Calculated properties

- Ba2GdSbO6 (Fm-3m): SCAN+rVV10 net magnetic moment μ 0.70 μ_B/atom
- Sc2CoAl (P4/mmm): DFT (LDA) net magnetic moment μ 0.00 μ_B/atom
- Fe2Co (P-3m1): vdW-DF2 net magnetic moment μ 2.27 μ_B/atom
- YMnFeSi2 (F222), at a pressure of 12 GPa: DFT-r2SCAN net magnetic moment μ 0.62 μ_B/atom